Q: What does GGA-PBEsol give for trigonal HgAsP in P3m1?
A: The lowest ω_opt(Γ) (< 0 if imaginary) is 13.99 cm^-1.

Task: estimate the r2SCAN meta-GGA result for trigonal SnGeSi2O8 in P3.
Answer: mean atomic volume 18 Å³ per atom